Simulation summary

FeNbO₄ (No. 12), (010) facet, terminated by half a layer of FeNbO₄ over FeNbO₄ by r2SCAN+U -> magnetization integrated within the sphere around each topmost Fe atom 3.88 μB
NiPt₈ (No. 139), (110) facet, terminated by 3 Pt over NiPt₂ by DFT-r2SCAN -> magnetization integrated within the sphere around each topmost Ni atom 1.25 μB
Co4Pt (I4/m), (110) surface, ending in Co over Co and Pt by DFT-r2SCAN -> magnetization integrated within the sphere around each topmost Co atom 2.17 μB, magnetization integrated within the sphere around each topmost Pt atom 0.40 μB
SrCaVF₆ (No. 163), (10-12) facet, terminated by 2 F over F by r2SCAN+U -> magnetization integrated within the sphere around each topmost V atom 2.22 μB
YCo₄B₄ (No. 137), (101) facet, terminated by half a layer of Y₂B₂ over Co by DFT-r2SCAN -> magnetization integrated within the sphere around each topmost Co atom 0.42 μB
EuPdIn₂ (No. 63), (010) facet, terminated by Eu over 2 In by DFT-r2SCAN -> magnetization integrated within the sphere around each topmost Eu atom 6.90 μB
CeIr₂Si (No. 141), (001) facet, terminated by Ir over Ce by DFT-r2SCAN -> magnetization integrated within the sphere around each topmost Ce atom 0.83 μB
Mn7Pd9 (I4/mmm), (101) surface, ending in half a plane of Mn2Pd2 over 2 Pd by DFT-r2SCAN -> magnetization integrated within the sphere around each topmost Mn atom 4.26 μB